Crystal  System  Theory  Remark  Result
Si-H/NH-terminated β-Si$_{3}$N$_{4}$(0001) (6.0 and 6.0 nm⁻², respectively)  reaction Si-H* + Hf(NMe2)4 → Si-NMe2* + HfH(NMe2)3 (Hf(NMe2)4 = tetrakis(dimethylamido)hafnium), 1.50 nm² surface unit cell  HSE06-D3(BJ)//r2SCAN+rVV10  r2SCAN+rVV10 missed its lab check on barriers  E$_{TS}$ − E$_{IS}$, with the adsorbed state as initial state (IS) 1.28 eV; transition-state energy relative to the separated reactants 0.30 eV
clean Cu(100) surface  reaction HfCp(NMe2)3 → C11H22HfN3* + H* (by C-H scission; HfCp(NMe2)3 = (cyclopentadienyl)tris(dimethylamido)hafnium), 1.01 nm² surface unit cell  r2SCAN+rVV10  this method missed its lab check on barriers; crowded by its periodic images; the adsorbed molecule has a nearly broken bond  E$_{TS}$ − E$_{IS}$, with the adsorbed state as initial state (IS) 1.20 eV
Co(0001) surface with a full monolayer of hydrogen adsorbed at fcc sites  reaction Ru(EtCp)2 → Ru(EtCp)* + EtCp* (Ru(EtCp)2 = bis(ethylcyclopentadienyl)ruthenium), 0.84 nm² surface unit cell  optB88-vdW//r2SCAN+rVV10  r2SCAN+rVV10 missed its lab check on barriers; a higher saddle may lie on the way; an unconfirmed saddle; crowded by its periodic images  E$_{TS}$ − E$_{IS}$, with the adsorbed state as initial state (IS) 2.17 eV
Mo(110) + (2×1)-O(3-fold hollow) at θ = 1/2  reaction Ru(EtCp)2 → C14H17Ru* + H* (by C-H scission, with the H going to the surface's O; Ru(EtCp)2 = bis(ethylcyclopentadienyl)ruthenium), 1.12 nm² surface unit cell  RPBE//r2SCAN+rVV10  r2SCAN+rVV10 missed its lab check on barriers; crowded by its periodic images  E$_{TS}$ − E$_{IS}$, with the adsorbed state as initial state (IS) 0.95 eV; transition-state energy relative to the separated reactants 1.48 eV
Si(100)-(2×1), with one H on each dimer atom  reaction Si-H* + Mo(NtBu)2(NMe2)2 → Si-NMe2* + MoH(NtBu)2(NMe2) (Mo(NtBu)2(NMe2)2 = bis(tert-butylimido)bis(dimethylamido)molybdenum), 2.36 nm² cell  r2SCAN+rVV10  -  d$_{TS}$(Si–N) of the bond formed in the reaction 2.58 Å; d$_{TS}$(Mo–H) of the bond formed in the reaction 2.58 Å; d$_{TS}$(Si–H) of the bond cleaved in the reaction 1.50 Å; lower limit of the transition-state imaginary frequency 92 cm^-1
uncovered cubic TaN(100) in a distorted form  reaction HfCp(OMe)3 → C8H13HfO3* + H* (by C-H scission, on the surface's metal atoms; HfCp(OMe)3 = (cyclopentadienyl)trimethoxohafnium), 1.54 nm² surface unit cell  RPBE//r2SCAN+rVV10  not checked against measurements; a structure isn't fully relaxed; its electronic state is in doubt; the ideal slab's distortion is peculiar to this cell  ΔE$_{r}$ for forming the adsorbed products from the non-interacting reactants -1.07 eV
hydroxyl-covered hexagonal La$_{2}$O$_{3}$(0001) (OH coverage 10.0 nm⁻²)  reaction O-H* + MoF6 → O-MoF5* + HF (with that O pulled off the surface in the product's settled form), cell footprint 1.20 nm², gas pressure set to 10 Pa  transition-state theory on optB88-vdW//r2SCAN+rVV10  r2SCAN+rVV10 missed its lab check on sticking probabilities; a higher saddle may lie on the way; an unconfirmed saddle; an upper limit; includes a surface proton's move; the slab has a lower form; the surface has many forms, and lower ones may exist  log10(k/s⁻¹) from the adsorbed state at 250 °C -4.6
Si0.5Ge0.5(100), with OH on each dimer's Si and H on its Ge, on alternate sides of the row versus amorphous SiO2 with 4.1 OH per nm²  initial uptake of HfCl4 with no inhibitor, precursor supplied at 10 Pa  transition-state theory on rev-vdW-DF2//r2SCAN+rVV10 (no better than guessing on published processes)  this method missed its lab check on sticking probabilities; first steps on ideal surfaces, not a film's selectivity; one patch of a glass that a learned potential made; the slab has a lower form; this approach missed its lab check on selectivity  decadic logarithm of the precursor uptake rate on hydroxylated SiGe divided by that on SiO$_{2}$ at 150 °C 0.0; decadic logarithm of the precursor uptake rate on hydroxylated SiGe divided by that on SiO$_{2}$ at 250 °C -0.1; decadic logarithm of the precursor uptake rate on hydroxylated SiGe divided by that on SiO$_{2}$ at 350 °C 0.0
amorphous SiO2 with 4.1 OH per nm²  H2 adsorbed on a full inhibitor layer of CF3COOH (bound by CF3COOH + OH* → C2O2F3* + H2O; 3.4 per nm²), 1.45 nm² cell  transition-state theory on r2SCAN+rVV10  this method missed its lab check on layers' densities and losses; one patch of a glass that a learned potential made; the slab has a lower form  molecular desorption activation energy from the local Arrhenius slope at 250 °C 0.01 eV; lg(A/s⁻¹) for desorption of the undissociated molecule, T = 250 °C 12.7; log10 of the molecular desorption rate constant in s⁻¹ at 150 °C 12.6; log10 of the molecular desorption rate constant in s⁻¹ at 250 °C 12.6; log10 of the molecular desorption rate constant in s⁻¹ at 350 °C 12.6; log10 of the molecular desorption rate constant in s⁻¹ at 450 °C 12.6
clean TiN(100) surface  reaction Mo(cht)(CO)3 → Mo(cht)(CO)2* + CO* (and then CO leaves to the gas; Mo(cht)(CO)3 = tricarbonyl(cycloheptatriene)molybdenum) at a full inhibitor layer of ethanol (bound by EtOH → C2H5O* + ½ H2; 6.7 per nm²), 1.78 nm² surface unit cell  rev-vdW-DF2//r2SCAN+rVV10  not checked against measurements  ΔE$_{r}$ for forming the adsorbed products from the non-interacting reactants 1.46 eV; overall reaction energy, separated reactants to separated products 1.63 eV
bare a-Al$_{2}$O$_{3}$  bis(ethylcyclopentadienyl)ruthenium adsorbed on a full inhibitor layer of aniline (bound by aniline → C6H6N* + H*; 2.7 per nm²), 1.11 nm² surface unit cell  ωB97M-V//r2SCAN+rVV10  not checked against measurements; one patch of a glass that a learned potential made  molecular adsorption energy, E(surface + molecule) − E(surface) − E(molecule) -1.56 eV
amorphous HfO2 with 6.7 OH per nm²  reaction [C2H2N3]* + HfCl4 → Cl* + [C2H2N3]HfCl3* at a full inhibitor layer of 1,2,4-triazole (bound by triazole + OH* → C2H2N3* + H2O; 4.2 per nm²), 1.19 nm² cell, gas at 10 Pa  transition-state theory on optB88-vdW//r2SCAN+rVV10  not checked against measurements; from a constrained structure, not a true saddle; one patch of a glass that a learned potential made; the product can fall back, so it assumes a further step that takes 1 s; with estimated vibrations  log10(net TOF / s⁻¹) at 150 °C, without competing reactions 0.0; log10(net TOF / s⁻¹) at 250 °C, without competing reactions -0.3; log10(net TOF / s⁻¹) at 350 °C, without competing reactions -2.3
disordered RuO2 layer on Ru(0001), with 3.8 OH per nm² (a model of ruthenium's native oxide)  bis(ethylcyclopentadienyl)ruthenium adsorbed, 1.57 nm² cell  transition-state theory on rev-vdW-DF2//r2SCAN+rVV10  not checked against measurements; its electronic state is in doubt; one patch of a glass that a learned potential made  molecular desorption activation energy from the local Arrhenius slope at 250 °C 0.92 eV; log10 of the molecular desorption rate constant in s⁻¹ at 150 °C 6.4; log10 of the molecular desorption rate constant in s⁻¹ at 250 °C 8.5; log10 of the molecular desorption rate constant in s⁻¹ at 350 °C 9.9; log10 of the molecular desorption rate constant in s⁻¹ at 450 °C 10.9
amorphous WO$_{3}$ with an OH density of 4.1 nm⁻², as a model of native W oxide  reaction O-H* + MoO2Cl2 → O-MoO2Cl* + HCl at a full inhibitor layer of butylphosphonic acid (bound by BuPO3H2 + OH* → PC4H10O3* + H2O; 1.4 per nm²), 1.46 nm² surface unit cell  r2SCAN+rVV10  an unconfirmed saddle; one patch of a glass that a learned potential made  d(H–Cl) of the reacting pair at the TS 1.35 Å; d(Mo–O) of the reacting pair at the TS 1.79 Å; d(O–H) of the reacting pair at the TS 1.52 Å; d(Mo–Cl) of the reacting pair at the TS 3.26 Å
clean Pt(111) surface  reaction C5H7O2* + H2O → Hacac + OH* at a full inhibitor layer of acetylacetone (enol) (bound by Hacac → C5H7O2* + ½ H2; 2.4 per nm²), 1.67 nm² surface unit cell  rev-vdW-DF2//r2SCAN+rVV10  r2SCAN+rVV10 missed its lab check on layers' densities and losses; other bonds change too  ΔE$_{r}$ for forming the adsorbed products from the non-interacting reactants 0.31 eV; overall reaction energy, separated reactants to separated products 1.03 eV; gaseous product desorption energy 0.72 eV
clean Ru(0001) surface  reaction HfCl4 → HfCl3* + Cl* at a full inhibitor layer of butyltrihydroxysilane (bound by Si(nBu)(OH)3 → SiC4H11O3* + ½ H2; 5.1 per nm²), cell footprint 1.57 nm², gas pressure set to 10 Pa  transition-state theory on optB88-vdW//r2SCAN+rVV10  not checked against measurements; from a constrained structure, not a true saddle; the inhibitors move aside, over an unknown barrier; the product can fall back, so it assumes a further step that takes 1 s; the top may be a constrained point on the way into the layer; the top of the way in, as none of the reaction's own was located; with estimated vibrations  log10(net TOF / s⁻¹) at 150 °C, without competing reactions -10.5; log10(net TOF / s⁻¹) at 250 °C, without competing reactions -11.0; log10(net TOF / s⁻¹) at 350 °C, without competing reactions -11.4
Si$_{0.5}$Ge$_{0.5}$(100) terminated with OH on the Si atom and H on the Ge atom of every dimer, on alternate sides of the row  reaction O-H* + Ru(EtCp)2 → O-Ru(EtCp)* + EtCpH (Ru(EtCp)2 = bis(ethylcyclopentadienyl)ruthenium), 1.22 nm² surface unit cell  r2SCAN+rVV10  one random arrangement of the alloy  bond distance of the new Ru-O bond in the final state 1.91 Å
m-ZrO$_{2}$($\bar{1}$11) hydroxylated with 4.5 bridging OH nm⁻²  reaction O-H* + Mo(cht)(CO)3 → O-Mo(CO)3(cht·H)* (Mo(cht)(CO)3 = tricarbonyl(cycloheptatriene)molybdenum), cell footprint 1.33 nm², gas pressure set to 10 Pa  transition-state theory on ωB97M-V//r2SCAN+rVV10  r2SCAN+rVV10 missed its lab check on sticking probabilities; a lower, reacted state exists  log10(k$_{rev}$/s⁻¹) at 250 °C 7.6
clean W(110) surface  reaction ZrCl4 → ZrCl3* + Cl* at a full inhibitor layer of aniline (bound by aniline → C6H6N* + ½ H2; 2.7 per nm²), cell footprint 1.48 nm², gas pressure set to 10 Pa  transition-state theory on r2SCAN+rVV10  not checked against measurements; with estimated vibrations  log10 of the site-normalised forward rate (s⁻¹) at 250 °C, reverse step neglected 4.2
(0001) facet of wurtzite-type ZnO bearing 5.6 bridging hydroxyl (OH) groups per square nanometer  reaction C4H9S* → C4H8 + SH* at a full inhibitor layer of butanethiol (bound by BuSH + OH* → C4H9S* + H2O; 5.5 per nm²), 1.44 nm² surface unit cell  transition-state theory on rev-vdW-DF2//r2SCAN+rVV10  r2SCAN+rVV10 missed its lab check on layers' densities and losses; the polar slab has an unscreened field  activation energy of the forward reaction from the local Arrhenius slope at 250 °C 2.57 eV; log10 of the forward rate constant in s⁻¹ at 250 °C -10.7; log10(k$_{rev}$/s⁻¹) at 250 °C -5.0
AlN(0001), with NH2 on three in four of the top Al atoms and NH3 on the rest, carrying the product of N-H* + Ru(cymene)(chd) → N-Ru(cymene)(chd·H)*  reaction Ru(cymene)(chd·H)* + H2 → Ru(chd·H)(H2)* + cymene (with the co-reactant's H-H bond parted), 1.00 nm² surface unit cell  optB88-vdW//r2SCAN+rVV10  not checked against measurements; a lower path may exist; a structure isn't fully relaxed; crowded by its periodic images; the ligand could probably leave far faster unaided; the polar slab has an unscreened field; the precursor's own reaction is doubtful; the reference surface relaxed to a lower form  greatest barrier out of a local minimum on the reaction path 0.17 eV
amorphous MoO3 with 4.1 OH per nm² (a model of molybdenum's native oxide), carrying the product of Ru(chd)(CO)3 → Ru(chd)(CO)2* + CO  reaction Ru(chd)(CO)2* + H2 → Ru(chd)(CO)2(H2) (which leaves the surface), cell footprint 1.46 nm², gas pressure set to 10 Pa  transition-state theory on HSE06-D3(BJ)//r2SCAN+rVV10  not checked against measurements; its electronic state is in doubt; one patch of a glass that a learned potential made; the precursor's own reaction is doubtful  activation energy from the local Arrhenius slope for gaseous product desorption at 250 °C 1.23 eV; decadic logarithm of the rate constant for release of the gaseous product from the surface in s⁻¹ at 250 °C 4.8
Cu2O(100) with 5.6 bridging OH per nm² (a model of copper's native oxide)  bis(acetylacetonato)dioxomolybdenum adsorbed, 1.43 nm² cell  transition-state theory on HSE06-D3(BJ)//r2SCAN+rVV10  not checked against measurements; crowded by its periodic images; its electronic state is in doubt  molecular desorption activation energy from the local Arrhenius slope at 250 °C 1.25 eV; log10 of the molecular desorption rate constant in s⁻¹ at 150 °C 5.8; log10 of the molecular desorption rate constant in s⁻¹ at 250 °C 8.6; log10 of the molecular desorption rate constant in s⁻¹ at 350 °C 10.6; log10 of the molecular desorption rate constant in s⁻¹ at 450 °C 11.9